Computed values

compound & symmetry & functional & remark & result \\
\hline
AuRh$_{2}$Y$_{3}$ & No. 123 & DFT (LDA) & doubtful & average DOS within approximately ±0.2 eV of the Fermi level 0.557 states/eV per atom \\
C$_{2}$N$_{4}$Si & No. 224 & GW (G0W0 from HSE06) & - & median optical transition energy E$_{med}$ 9.917 eV \\